First-principles data

ErTb3Li4S8 [R-3m] by r2SCAN → E_form -2.12 eV/atom